DFT results

1. Ruddlesden-Popper Sr2ZrO4 [I4/mmm], +2.4% biaxial strain in the (001) plane, other dimensions held: r2SCAN directionally averaged hole effective mass (harmonic mean) 1.560 mₑ, E_strained − E_unstrained 15.32 meV per atom, mean biaxial stress (tension positive) 6.466 GPa
2. LaYSc2O6 [P-3m1, #164], +3% biaxial (10-10) strain at constant perpendicular cell length: PBE directionally averaged hole effective mass (harmonic mean) 1.650 mₑ, E_strained − E_unstrained 23.28 meV per atom, mean biaxial stress (tension positive) 8.337 GPa
3. Ge2Sb2SeTe4 [Cm, #8]: PBE (remark: doubtful: the gap is so narrow that the bands may be inverted) directionally averaged hole effective mass (harmonic mean) 0.152 mₑ
4. InGaAlN3 [Cm, #8]: r2SCAN+rVV10 directionally averaged hole effective mass (harmonic mean) 0.538 mₑ
5. Ca2BiNbO6 [Pmm2, #25]: PBE (remark: doubtful) directionally averaged hole effective mass (harmonic mean) 1.123 mₑ
6. MnSnS2 [C2/m, #12]: PBE (remark: doubtful: the gap is so narrow that the bands may be inverted) directionally averaged hole effective mass (harmonic mean) 0.256 mₑ
7. SnSiO4 [Pc, #7]: PBEsol (remark: doubtful) directionally averaged hole effective mass (harmonic mean) 4.715 mₑ
8. Cs2BaSnBr5Cl [Amm2, #38]: PBEsol directionally averaged hole effective mass (harmonic mean) 0.337 mₑ
9. SrHfO2F2 [R3m, #160]: WC (remark: doubtful) directionally averaged hole effective mass (harmonic mean) 7.779 mₑ
10. SnO [Pmn21, #31], -3% biaxial strain parallel to (010): r2SCAN+rVV10 (remark: doubtful) directionally averaged hole effective mass (harmonic mean) 0.906 mₑ
11. Pb3ZrSn2O9 [Pmm2, #25], +1% biaxial strain parallel to (001): mBJ (remark: doubtful) directionally averaged hole effective mass (harmonic mean) 0.933 mₑ
12. Mg3ZnTe4 [P-43m, #215]: TPSS directionally averaged hole effective mass (harmonic mean) 0.374 mₑ
13. Cs2SiF6 [Fm-3m, #225], pressure: 5 GPa: PBEsol (remark: doubtful) directionally averaged hole effective mass (harmonic mean) 4.646 mₑ
14. SnSi2C3 [Cm], +1.5% biaxial strain in the (001) plane: PBEsol directionally averaged hole effective mass (harmonic mean) 0.429 mₑ
15. Sn3SiO8 [Immm, #71]: revPBE directionally averaged hole effective mass (harmonic mean) 1.434 mₑ
16. MgZnO2 [P3m1, #156], +2% biaxial (0001) strain at constant perpendicular cell length: PBEsol directionally averaged hole effective mass (harmonic mean) 0.881 mₑ, E_strained − E_unstrained 8.544 meV per atom, mean biaxial stress (tension positive) 5.777 GPa
17. SrSnF4 [P21, #4]: PBE (remark: doubtful) directionally averaged hole effective mass (harmonic mean) 1.744 mₑ
18. MgCdIn4S8 [F-43m], on the lattice of MgCdIn4Se8: r2SCAN (remark: doubtful) directionally averaged hole effective mass (harmonic mean) 1.285 mₑ
19. KLaHf2S6 [P4/mmm, #123]: PBE directionally averaged hole effective mass (harmonic mean) 0.731 mₑ
20. SnPtS4 [P2/m, #10], +2% biaxial strain parallel to (001): GLLB-SC directionally averaged hole effective mass (harmonic mean) 0.609 mₑ
21. Sr2HfTiO6 [P4/mmm, #123]: r2SCAN (remark: doubtful) directionally averaged hole effective mass (harmonic mean) 1.259 mₑ
22. zinc-blende GaAs: PBE+D2 directionally averaged hole effective mass (harmonic mean) 0.089 mₑ [experimental value: hole mass 0.5 m_e (zinc blende)]
23. Na2CuP [Cmcm], +1.2% uniaxial strain along [100]: PBEsol directionally averaged hole effective mass (harmonic mean) 0.567 mₑ, E_strained − E_unstrained 0.573 meV per atom, uniaxial stress (tension positive) 0.884 GPa
24. In3GaSe2S2 [P3m1, #156], -3% biaxial strain parallel to (0001): PBEsol+D3(BJ) directionally averaged hole effective mass (harmonic mean) 0.291 mₑ
25. orthorhombic SrSnO3 [Pnma, #62], uniaxial strain ∥ [010]: +1%: PBE directionally averaged hole effective mass (harmonic mean) 2.071 mₑ, E_strained − E_unstrained 0.717 meV per atom, uniaxial stress (tension positive) 1.770 GPa
26. KScSn2O6 [P4/mmm]: r2SCAN directionally averaged hole effective mass (harmonic mean) 1.490 mₑ
27. GeO2 [C2/c, #15]: GLLB-SC (remark: doubtful) directionally averaged hole effective mass (harmonic mean) 4.839 mₑ
28. BaAg2SnS4 [I222], +1% biaxial strain in the (001) plane, other dimensions held: PBEsol (remark: doubtful: the gap is so narrow that the bands may be inverted) directionally averaged hole effective mass (harmonic mean) 0.399 mₑ
29. cubic SrZrO3, pressure: 7.5 GPa: WC (remark: doubtful) directionally averaged hole effective mass (harmonic mean) 1.230 mₑ
30. GeSiO4 [C2, #5]: r2SCAN (remark: doubtful) directionally averaged hole effective mass (harmonic mean) 3.211 mₑ
31. AlPb2NbO6 [Pmm2, #25]: r2SCAN directionally averaged hole effective mass (harmonic mean) 0.513 mₑ
32. Al2B2N3As [Pmm2, #25], pressure: 8 GPa: rVV10 (remark: doubtful: the gap is so narrow that the bands may be inverted) directionally averaged hole effective mass (harmonic mean) 0.208 mₑ